Compound & Space group & Case & Functional & Remark & Result \\
\hline
NiSbO$_2$ & C222$_1$, no. 20 & neutral Ni antisite on the Sb site (Ni$_{Sb}$), 32-atom cell & r²SCAN & - & average nearest-neighbor outward relaxation at the defect site 0.005 Å; greatest distance moved by any host atom 0.149 Å \\
SnGe$_7$ & R3, no. 146 & neutral vacant Ge site (Va$_{Ge}$) (site 3 of 3), 32-atom cell & r²SCAN & - & average nearest-neighbor outward relaxation at the defect site -0.318 Å; greatest distance moved by any host atom 1.129 Å \\
Pd$_2$MgSr & R$\bar{3}$m, no. 166 & (11$\bar{2}$0) surface plane, 4.5 Å film & r²SCAN & - & nearest-neighbor distance averaged over all atoms 2.742 Å; slab thickness between the outermost nuclei 2.447 Å; shortest interatomic distance d$_{min}$ 2.623 Å \\
In$_3$Zr & I4/mmm, no. 139 & (100) surface plane, 4.2 Å film & MS-B86bl & - & work function Φ 3.79 eV \\
Ga$_4$CaO$_7$ & C2/c, no. 15 & B dopant on a Ga site (B$_{Ga}$) (site 2 of 2), 1 in 16 & HSE06 & - & unit cell dimension a 13.09 Å; lattice parameter b 9.041 Å; c-axis length 5.553 Å; average distance from the dopant site to its 4 nearest neighbors 1.511 Å; relative change in volume per atom -2.855 % \\
AgRb$_5$As$_2$ & R$\bar{3}$m, no. 166 & - & PBEsol & - & computed bandgap 0.49 eV \\
Ti$_2$NiFeO$_6$ & R3, no. 146 & - & BEEF-vdW & doubtful: the cell isn't fully relaxed & magnetic moment 0.60 μB per atom \\
ZnCuBa$_2$O$_4$ & P4/mmm, no. 123 & neutral H in an interstitial position (H$_{i}$), 32-atom cell & HISS & - & N(E) within ~0.4 eV of E$_F$ 0.087 states/eV per atom \\
MoIrO$_5$ & Amm2, no. 38 & Ta dopant on an Ir site (Ta$_{Ir}$), 1 in 4 & LDA & doubtful & N(E) within ~0.4 eV of E$_F$ 0.335 states/eV per atom \\
Mo$_5$W$_7$ & Cmmm, no. 65 & neutral vacant W site (Va$_{W}$) (site 3 of 3), 24-atom cell & r2SCAN-L & - & N(E) within ~0.4 eV of E$_F$ 0.599 states/eV per atom \\
AlInLa & Pnma, no. 62 & Tl dopant on an In site (Tl$_{In}$), 12.5% Tl & vdW-DF-cx & - & N(E) within ~0.4 eV of E$_F$ 0.690 states/eV per atom \\
Rb2HfF6 & P-3m1 & Ca substituting for Rb, 1 in 6 & LDA & doubtful & net μ$_{spin}$ per cell 0.001 μ_B; maximum site-projected spin moment 0.000 μ_B \\